Computed values

## monoclinic ordered MoS₀.₂₅Se₁.₇₅ (space group Cm, no. 8), uniaxial strain ∥ [010]: -0.8%
DFT-LDA results
remark: doubtful
electron effective mass: 0.52 m_e